Computed values

* Ba-Rh-In-Sn compound BaRhInSn₂ in #107: r²SCAN magnetic moment 0.0 μ_B/atom
* indium protactinium oxide InPaO₄ in #166: r2SCAN, of the electrons alone, at long wavelengths index of refraction (n) 2.332, birefringence 0.030